Simulation summary

[r2SCAN with a full core hole] amorphous InGaZnO4 (cooled at 3 K/ps), O atom (neighbours Ga at 1.84 Å (which has 4 O), Ga at 1.85 Å (5 O), Zn at 2.04 Å (4 O)), defect-free, quenched sample 4, 1 eV broadening, energy scale calibrated to ZnO's measured peak (remark: such values missed their lab check; a learned potential made the glass): O K-edge onset energy (σ = 0.25 Mb) = 532.99 eV, center of gravity of the O K-edge absorption from 528 to 548 eV = 538.35 eV, location of the 1st of 2 maxima in the O K-edge absorption cross-section = 535.3 eV, O K-edge absorption peak energy (2nd of 2 peaks) = 537.2 eV
[LAK with a full core hole on r2SCAN geometries] amorphous indium gallium zinc oxide with an atomic ratio of In:Ga:Zn = 1:3:2, O atom (neighbours Zn at 1.97 Å (which has 4 O), Zn at 2.00 Å (4 O), Zn at 2.07 Å (4 O), In at 2.09 Å (5 O)), defect-free, quenched sample 4, 1 eV broadening, energy scale calibrated to ZnO's measured peak (remark: such values missed their lab check; a learned potential made the glass): O K-edge onset energy (σ = 0.25 Mb) = 531.58 eV, center of gravity of the O K-edge absorption from 528 to 548 eV = 538.46 eV, location of the 1st of 3 maxima in the O K-edge absorption cross-section = 534.0 eV, O K-edge absorption peak energy (2nd of 3 peaks) = 537.6 eV, O K-edge absorption peak energy (3rd of 3 peaks) = 545.0 eV
[r2SCAN with half a core hole] a-Ga2O3, O atom (neighbours Ga at 1.87 Å (which has 5 O), Ga at 1.96 Å (5 O), Ga at 1.97 Å (5 O)), defect-free, quenched sample 2, 1 eV broadening, energy scale calibrated to ZnO's measured peak (remark: such values missed their lab check; a learned potential made the glass): O K-edge onset energy (σ = 0.25 Mb) = 532.61 eV, center of gravity of the O K-edge absorption from 528 to 548 eV = 539.41 eV, location of the 1st of 4 maxima in the O K-edge absorption cross-section = 534.7 eV, O K-edge absorption peak energy (2nd of 4 peaks) = 537.8 eV, O K-edge absorption peak energy (3rd of 4 peaks) = 540.5 eV, O K-edge XANES peak energy (peak 4 of 4) = 545.3 eV
[r2SCAN with a full core hole] a-InZnO (In:Zn = 1:3), O atom (neighbours Zn at 1.95 Å (which has 3 O), Zn at 1.98 Å (4 O), In at 2.09 Å (5 O), In at 2.13 Å (6 O); 2.78 Å from the defect) at an O vacancy (charge 0; the missing O was bonded to 2 In and 2 Zn; nearest metals Zn at 1.6 Å, In at 2.0 Å, Zn at 2.2 Å, In at 2.6 Å and Zn at 2.7 Å), 1 eV broadening, energy scale calibrated to ZnO's measured peak (remark: such values missed their lab check; a learned potential made the glass; it may ionize in a larger cell): O K-edge onset energy (σ = 0.25 Mb) = 531.71 eV, center of gravity of the O K-edge absorption from 528 to 548 eV = 538.76 eV, location of the 1st of 2 maxima in the O K-edge absorption cross-section = 535.5 eV, O K-edge absorption peak energy (2nd of 2 peaks) = 537.9 eV
[r2SCAN with half a core hole] amorphous indium gallium zinc oxide with an atomic ratio of In:Ga:Zn = 3:1:2, O atom (of those within 4 Å) whose 1s level changes most at an O vacancy (charge 0) (remark: such values missed their lab check; a learned potential made the glass; some sites may ionize in a larger cell; some sites include a lasting rearrangement of the glass): O K-edge XAS onset energy averaged over 14 sites (at a cross section of 0.25 Mb, broadened by 1 eV, aligned to the experimental ZnO peak) = 531.48 eV, lower end of the range of oxygen K-edge onsets across 14 sites (defined at 0.25 Mb, 1 eV spectral broadening, energy axis calibrated with the measured ZnO peak) = 530.61 eV, maximum O K-edge absorption onset over 14 sites (cross-section threshold 0.25 Mb, 1 eV broadening, calibrated to the measured ZnO peak) = 532.45 eV, standard deviation (1σ) of the O K-edge absorption onset over 14 sites = 0.45 eV, center of gravity of the O K-edge absorption from 528 to 548 eV (mean of 14 sites, 1 eV broadening, energy scale calibrated to the measured ZnO peak) = 538.64 eV, min E_centroid across 14 sites for O K-edge XAS (528–548 eV, 1 eV broadening, calibrated on the measured ZnO peak) = 538.15 eV
[r2SCAN with a full core hole] amorphous In-Ga-Zn oxide (In:Ga:Zn = 1:2:1), O atom (neighbours Ga at 1.83 Å (which has 4 O), Ga at 1.86 Å (5 O), In at 2.13 Å (5 O)), defect-free, quenched sample 3, 1 eV broadening, energy scale calibrated to ZnO's measured peak (remark: such values missed their lab check; a learned potential made the glass): O K-edge onset energy (σ = 0.25 Mb) = 532.87 eV, center of gravity of the O K-edge absorption from 528 to 548 eV = 538.75 eV, location of the 1st of 2 maxima in the O K-edge absorption cross-section = 535.4 eV, O K-edge absorption peak energy (2nd of 2 peaks) = 538.0 eV
[LAK with a full core hole on r2SCAN geometries] a-In2O3, O atom (neighbours In at 2.04 Å (which has 5 O), In at 2.12 Å (6 O), In at 2.13 Å (5 O); 2.6 Å from the defect) at an O vacancy (charge +2; the missing O was bonded to 4 In; nearest metals In at 2.3 Å, In at 2.5 Å, In at 2.5 Å, In at 2.6 Å and In at 3.1 Å), 1 eV broadening, energy scale calibrated to ZnO's measured peak (remark: such values missed their lab check; a learned potential made the glass): O K-edge onset energy (σ = 0.25 Mb) = 531.16 eV, center of gravity of the O K-edge absorption from 528 to 548 eV = 538.31 eV, location of the 1st of 3 maxima in the O K-edge absorption cross-section = 533.0 eV, O K-edge absorption peak energy (2nd of 3 peaks) = 536.6 eV, O K-edge absorption peak energy (3rd of 3 peaks) = 545.1 eV
[r2SCAN with a full core hole] amorphous indium gallium zinc oxide with an atomic ratio of In:Ga:Zn = 4:2:3, O atom (of a hydroxyl; neighbours Zn at 2.03 Å (which has 4 O), Zn at 2.05 Å (5 O), In at 2.26 Å (5 O); H at 0.979 Å; 0.98 Å from the defect) at interstitial H (charge +1; as a hydroxyl; nearest metals Zn at 2.3 Å, Zn at 2.4 Å, Zn at 2.4 Å, In at 2.5 Å and Ga at 3.0 Å), 1 eV broadening, energy scale calibrated to ZnO's measured peak (remark: such values missed their lab check; a learned potential made the glass): O K-edge onset energy (σ = 0.25 Mb) = 533.62 eV, center of gravity of the O K-edge absorption from 528 to 548 eV = 539.16 eV, location of the 1st of 2 maxima in the O K-edge absorption cross-section = 537.0 eV, O K-edge absorption peak energy (2nd of 2 peaks) = 543.5 eV